First-principles data

We ran r2SCAN on the B atom at the [1-100]-axis symmetric tilt grain boundary on the (11-24) plane of hcp Ru (most stable interstitial site, one solute atom per 0.65 nm²) (remark: this method missed its lab check) and found that its segregation energy with respect to the interstitial solute in bulk Ru (negative if bound) is -2.31 eV.
When oxygen segregated at the Ru(0001)∥Si-terminated 3C-SiC(111) coincidence interface (one solute atom per 0.76 nm², matched at 4:3 surface cells, rotated by 30°, SiC strained by 1.4% and 1.4%) is calculated with r2SCAN (remark: not checked against measurements; an idealized interface, with no sites tried inside the SiC), the minimum segregation energy over all sites, relative to an interstitial site in bulk Ru (negative if bound) is -2.77 eV.
We ran r2SCAN on O at the Ru(0001)/N-terminated WC-type TaN(0001) coincidence interface (substituting on the most open Ru site, one solute atom per 1.01 nm², matched at 16:13 surface cells, rotated by 13.9°, TaN strained by 2.2% and 2.2%) (remark: not checked against measurements; an idealized interface, with no sites tried inside the TaN; the solute relaxes over 1 Å off that site) and found that its segregation energy with respect to the interstitial solute in bulk Ru (negative if bound) is 0.07 eV.
We ran RPBE on B at the coincidence interface of Ru(0001) with bcc Ta(110) (one solute atom per 0.76 nm², matched at 6:5 surface cells, rotated by 19.5°, Ta strained by 0.2% and -1.8%) (remark: not checked against measurements; an idealized interface, with no sites tried inside the Ta) and found that its minimum segregation energy over all sites, relative to an interstitial site in bulk Ru (negative if bound) is -1.04 eV.